First-principles data

| Compound | Space group | System | Functional | Remark | Surface energy σ [J m-2] |
|---|---|---|---|---|---|
| Fe2HfF8 | I-42m | (110) surface, 3.5 Å film | PET-OMat-S (machine-learned potential) | - | 0.8 |
| CaLaPdAu | F-43m | (110) surface, 10.2 Å film | hybrid DFT (HSE06) | doubtful: it includes the strain energy of another functional's geometry | 0.8 |
| tetragonal Ti2CrZn | P4/mmm, no. 123 | (110) surface, thickness t = 8.7 Å | r2SCAN+rVV10 | - | 2.5 |
| cubic MgAuIn | F-43m, no. 216 | (110) surface, thickness t = 9.1 Å | DFT (r2SCAN) | - | 0.8 |
| rhombohedral Ir3Co | R-3m, no. 166 | (11-20) surface, thickness t = 4.0 Å | DFT (r2SCAN) | doubtful | 2.9 |
| MgSc5Ni4 | P4/mmm | (110) surface, 6.7 Å film | DFT (r2SCAN) | - | 1.3 |
| cubic LaYPdCu | F-43m, no. 216 | (110) surface, thickness t = 7.5 Å | hybrid DFT (HSE06) | doubtful: it includes the strain energy of another functional's geometry | 0.9 |
| orthorhombic dicobalt nitride | Pnnm, no. 58 | (100) surface, thickness t = 6.3 Å | DFT (r2SCAN) | doubtful: it includes the strain energy of another functional's geometry | 2.2 |
| SrMg5In2 | Immm | (010) surface, 8.7 Å film | HSEsol | doubtful: it includes the strain energy of another functional's geometry | 0.7 |
| rhombohedral Co3PdNi | R3m, no. 160 | (11-20) surface, thickness t = 8.9 Å | EAM (force field) | - | 2.0 |
| hexagonal Y6FeSn2 | P-62m, no. 189 | (10-10) surface, thickness t = 20.9 Å | vdW-DF2 | doubtful: it includes the strain energy of another functional's geometry | 1.0 |
| hexagonal NbV2 | P6_3/mmc, no. 194 | (10-10) surface, thickness t = 13.1 Å | HSE12s | doubtful: it includes the strain energy of another functional's geometry | 2.8 |
| tetragonal Ti3ZnAl2 | P4/mmm, no. 123 | (101) surface, thickness t = 10.8 Å | hybrid DFT (HSE06) | doubtful: it includes the strain energy of another functional's geometry | 2.1 |
| tetragonal Sc5IrIn4 | P4/mmm, no. 123 | (110) surface, thickness t = 4.5 Å | MACE-MPA-0 (machine-learned potential) | - | 1.0 |
| orthorhombic ordered Rb0.5K0.5Au | Amm2, no. 38 | (110) surface, thickness t = 10.0 Å | DFT (r2SCAN) | - | 0.2 |
| monoclinic Hf2Ta3VC6 | C2/m, no. 12 | (100) surface, thickness t = 9.4 Å | hybrid DFT (HSE06) | doubtful: it includes the strain energy of another functional's geometry | 3.8 |
| rhombohedral Sc4Au3Sn | R-3m, no. 166 | (10-10) surface, thickness t = 4.2 Å | PET-MAD-S 1.6 (machine-learned potential) | - | 1.3 |
| tetragonal niobium nitride | I4_1md, no. 109 | (110) surface, thickness t = 6.1 Å | MACE-MPA-0+D3(BJ) (machine-learned potential) | - | 3.4 |
| TaRh2 | I41/amd | (001) surface, 6.0 Å film | DFT-PBEsol | - | 3.0 |
| cubic ScZrRh2 | Fm-3m, no. 225 | (110) surface, thickness t = 6.8 Å | DFT-PBEsol | - | 1.7 |
| BeCd3Te4 | I-42m | (100) surface, 15.7 Å film | WC | doubtful: it includes the strain energy of another functional's geometry | 0.8 |
| TlInSe | C2/m | (100) surface, 10.8 Å film | DFT (LDA) | doubtful: it includes the strain energy of another functional's geometry | 0.4 |
| tetragonal Ca3AgIn2 | P4/mmm, no. 123 | (110) surface, thickness t = 5.2 Å | rev-vdW-DF2 | doubtful: it includes the strain energy of another functional's geometry | 0.7 |
| L10 NbIr | - | (101) surface, thickness t = 4.6 Å | MS-B86bl | doubtful: it includes the strain energy of another functional's geometry | 2.3 |
| hexagonal LaZnAsN | P6_3mc, no. 186 | (11-20) surface, thickness t = 8.0 Å | DFT-PBEsol | - | 0.8 |
| D019 WIr3 | - | (0001) surface, thickness t = 8.8 Å | DFT-PBEsol | - | 3.0 |
| rhombohedral Sc4Ag2ZnGa | R-3m, no. 166 | (11-20) surface, thickness t = 4.7 Å | DFT (LDA) | doubtful: it includes the strain energy of another functional's geometry | 1.4 |
| orthorhombic ScAg2Zn | Cmcm, no. 63 | (001) surface, thickness t = 9.2 Å | SG4 | doubtful: it includes the strain energy of another functional's geometry | 1.3 |
| monoclinic CoNiCu4 | Cm, no. 8 | (010) surface, thickness t = 6.1 Å | DFT (r2SCAN) | - | 1.9 |
| orthorhombic Ge2Te2S | Cmc2_1, no. 36 | (100) surface, thickness t = 7.7 Å | DFT (r2SCAN) | doubtful: it includes the strain energy of another functional's geometry | 0.1 |
| orthorhombic ordered In0.2Ga0.8As0.2Sb0.8 | Imm2, no. 44 | (100) surface, thickness t = 6.5 Å | hybrid DFT (HSE06) | - | 0.6 |
| trigonal Ta3Cu2Al3 | P3m1, no. 156 | (11-20) surface, thickness t = 6.5 Å | DFT-PBEsol | - | 1.8 |